Computed values

## Si(110), with one H on each top Si atom versus amorphous HfO2 with 6.7 OH per nm², initial uptake of MoO2Cl2 after the inhibitor butanethiol (100 Pa; a layer with a one-molecule gap in each cell wherever it stays), precursor at 10 Pa
transition-state theory on r²SCAN+rVV10 (no better than guessing on published processes) results
remark: this method missed its lab check on sticking probabilities; first steps on ideal surfaces, not a film's selectivity; one patch of a glass that a learned potential made; this approach missed its lab check on selectivity; uptake on H-terminated Si(110) is rough
log10 of the uptake rate on H-terminated Si(110) over that on HfO2 (250 °C): -10.5